compound  system  method  remark  ratio of reverse rate constants for H and D, k_r(H)/k_r(D), at 125 °C  ratio of reverse rate constants for H and D, k_r(H)/k_r(D), at 400 °C
Al2O3/Al0.25Ga0.75N(0001) interface with a nearby nitrogen vacancy  1.5 Å into the Al0.25Ga0.75N from interface 1, the Ga face, (0001), of Al0.25Ga0.75N against Al2O3, total charge +1, reaction: the N vacancy + H2 → 2 H on its cations  r2SCAN + harmonic transition-state theory  one path at one site in one model; the H2 is bound to the site; only H's modes are counted, with one too many at the saddle; no tunnelling; not checked against measurements  0.7  0.8
•N≡Ga3 center near the Si3N4 interface with polar Al0.25Ga0.75N surfaces  0.9 Å into the Al0.25Ga0.75N from interface 2, the N face, (000-1), of Al0.25Ga0.75N against Si3N4, total charge 0, reaction: N• + H2 → N-H + H  r2SCAN + harmonic transition-state theory  one path at one site in one model; the released atom ends up bonded, not free; only H's modes are counted; no tunnelling; not checked against measurements  2.8  1.8
Ga dangling bond with two As and one O back-bond near the Al2O3/cation-terminated In0.5Ga0.5As(001) interface  0.5 Å into the In0.5Ga0.5As from interface 1, the upper cation-terminated (001) face of In0.5Ga0.5As against Al2O3, total charge 0, reaction: Ga-H → bare Ga + H in a nearby bond  r2SCAN + harmonic transition-state theory  one path at one site in one model; the bonds that change differ from those named; the products have a lower arrangement; only H's modes are counted; no tunnelling; not checked against measurements  1.8  1.6
•N≡Ga3 center near the SiO2 interface with polar GaN surfaces  1.0 Å into the GaN from interface 2, the N face, (000-1), of GaN against SiO2, total charge 0, reaction: N• + H2 → N-H + H  r2SCAN + harmonic transition-state theory  one path at one site in one model; the products have a lower arrangement; only H's modes are counted; no tunnelling; not checked against measurements  2.1  1.8
regular network O atom close to the interface of amorphous HfO2 on amorphous In3GaZn2O8  0.4 Å into the amorphous HfO2 from interface 1, total charge +1, reaction: O-H → H on another O, sought towards the channel's middle  r2SCAN + harmonic transition-state theory  one path at one site in one model; only H's modes are counted, with one too many at the saddle; no tunnelling; not checked against measurements  1.9  1.4
SiO2 on Si(001)  Si dangling bond (backed by three Si, a centre of the Pb family) near the interface, 0.9 Å into the Si from interface 1, total charge +1, reaction: Si-H + H on an anion → bare Si + H2  r2SCAN + harmonic transition-state theory  one path at one site in one model; the H2 is bound to the site; may include a change elsewhere in the stack; only H's modes are counted; no tunnelling; the same calculation in HSE06 missed its lab check  2.1  1.9
V_O defect in the interface region of Si4O5N2 on Si(001)  4.7 Å into the amorphous Si4O5N2 from interface 1, total charge +1, reaction: among the atoms of Si-H-Si, a step that breaks Si-H and forms N-H  r2SCAN + harmonic transition-state theory  one path at one site in one model; a more direct path may be much lower; the products have a lower arrangement; only H's modes are counted; no tunnelling; not checked against measurements  4.8  2.6
normal Si–Si bond in the vicinity of the Si0.75Ge0.25(001)/SiO2 interface (Si0.75Ge0.25 at the in-plane lattice constant of Si)  1.6 Å into the Si0.75Ge0.25 from interface 1, total charge 0, reaction: Si-Si + HF → Si-F + H-Si  r2SCAN + harmonic transition-state theory  one path at one site in one model; the products have a lower arrangement; only H's modes are counted; no tunnelling; not checked against measurements  2.3  1.8
a regular O atom near the interface of amorphous Al2O3 on amorphous InGaZn4O7  1.9 Å into the amorphous Al2O3 from interface 1, total charge +1, reaction: O-H → H on another O, sought towards the channel's middle  r2SCAN + harmonic transition-state theory  one path at one site in one model; the products have a lower arrangement; only H's modes are counted; no tunnelling; not checked against measurements  3.1  2.2
non-defect Zn-O bond near the interface of a-InGa3Zn2O8 covered by a-Al2O3  0.5 Å into the amorphous InGa3Zn2O8 from interface 2, total charge 0, reaction: Zn-O + H2 → Zn-H + H-O  r2SCAN + harmonic transition-state theory  one path at one site in one model; the H2 is bound to the site; only H's modes are counted, with one too many at the saddle; no tunnelling; not checked against measurements  1.5  1.2
a Si dangling bond (backed by two Si and one O) near the interface of HfSiO4 on Si(001)  0.6 Å into the Si from interface 2, the lower (001) face of Si against HfSiO4, total charge 0, reaction: Si-H → bare Si + H in a nearby bond  r2SCAN + harmonic transition-state theory  one path at one site in one model; the products have a lower arrangement; only H's modes are counted; no tunnelling; the same calculation in HSE06 missed its lab check  1.7  1.5
missing O atom near the interface of amorphous SiO2 with amorphous InGaZnO4, atomistic model 2  1.8 Å into the amorphous SiO2 from interface 1, total charge +1, reaction: among the atoms of Si-H-Si, a step that breaks In-O, In-O, Zn-O, O-Si and Si-H and forms In-O, In-O, Si-Si and O-H  r2SCAN + harmonic transition-state theory  one path at one site in one model; a more direct path may be much lower; more than one step, with one saddle converged; the products have a lower arrangement; only H's modes are counted; no tunnelling; not checked against measurements  4.0  2.4